langasite-type Ca3Ga3NbSi2O14; r2SCAN; magnetic moment 0.00 μ_B/atom
monoclinic GeSi2O6 (C2/c); r2SCAN; enthalpy of formation -2.58 eV per atom
Nb2B (I4/mcm), (321) surface; r2SCAN; surface formation energy 3.01 J m-2
orthorhombic MgHg2Se3 (Imm2); the study of doping limits (r²SCAN+rVV10, against HSE06's band edges); n-type pinning energy below the CBM -0.49 eV; p-type doping limit relative to the valence band maximum 0.13 eV
Sr3Ga2O6 (I4/mmm); r²SCAN+U; elongation ratio of the Wulff shape 1; Wulff shape flatness 1.16; surface area fraction of the dominant form on the equilibrium crystal shape 36 %; Wulff-averaged surface energy 0.91 J m-2; 5 nm particle formation energy -2.629 eV per atom; Wulff shape sphericity Ψ 0.915
α-Zn3V2O8 (010) surface; the study of adsorption in HSE06 (starting from r²SCAN's structures); E_ads(H) from HSE06 -0.65 eV
monoclinic Sr2Ti6O11N2 (Cm); derived from HSE06, and from the study of doping limits (r²SCAN, against HSE06's band edges); width of the Fermi-level window between the doping limits -0.21 eV
γ-Ca2GeO4, Be(i); the study of a defect (r²SCAN, against HSE06's band edges); defect formation energy E_f (EF at midgap, most favorable chemical potentials) 0.98 eV; midgap interstitial formation energy E_form relative to the elemental phase -1.60 eV